Simulation summary

At the PBEsol level, Ca3Au(1 0 0) in Pnma (11.7 Å film) shows a mean distance to the nearest neighbour of 2.982 Å, a distance between the film's outermost nuclei of 10.41 Å and a shortest distance between two atoms of 2.938 Å.
According to revPBE+D3(BJ), a sheet of CdF2 has an ionization energy of 8.66 eV.
At the PBEsol level, Fe substituting for Co (site 1 of 4) in Co2Cu in P-3m1 (12.5% Fe) shows a lattice constant a of 2.465 Å, a lattice constant c of 24.49 Å, a mean distance from the doped site to its 12 nearest neighbours of 2.506 Å and a change in volume per atom of 0.495 %.
At the PBEsol level, ScNbSiGe(0 1 0) in Pmc2_1 (10.4 Å film) shows a work function of 4.16 eV.
At the PBEsol level, the (1 0 0) face of CrNbO4 (chromium orthoniobate) in I-4m2 (3.9 Å film) shows a largest spin moment on one atom of 2.210 μB.
At the PBEsol level, C substituting for N (next to 4 Sc and 2 Y) in Sc4YN5 in C2/m (4% C) shows a computed gap between filled and empty levels of 0.000 eV.
According to PBE, vanadium at the Mo position in SnMoS4 in P-6m2 (1 in 4) (remark: doubtful: it includes the strain energy of another functional's geometry) has a substitution energy of -0.13 eV.
According to SevenNet-l3i5 (machine-learned potential), an isolated sheet of Sn2SeSO8 has an energy of mixing from SnSO4 and SnSeO4 as such sheets of 1.257 meV/atom.
According to r²SCAN, Si2CGe in P6_3mc has a density of states within about 0.4 eV of the Fermi level of 0.171 states/eV per atom.
According to PBEsol, Ti5NbN6(1 0 0) in C2/m (9.0 Å film) has a mean distance to the nearest neighbour of 2.046 Å, a distance between the film's outermost nuclei of 7.577 Å and a shortest distance between two atoms of 1.981 Å.
According to PBE, In2GaSb3 in Imm2 (remark: doubtful) has a shear modulus (Hill average) of 20.76 GPa, a Young's modulus (Hill average) of 52.90 GPa, a Poisson's ratio (Hill average) of 0.274, a Vickers hardness (empirical estimate) of 3.134 GPa, a longitudinal speed of sound in a polycrystal of 3.525 km/s and a transverse speed of sound in a polycrystal of 1.966 km/s.
According to PBE, In2GaPAs2(11-20) in P3m1 (6.3 Å film) has a computed smallest direct gap of 0.875 eV.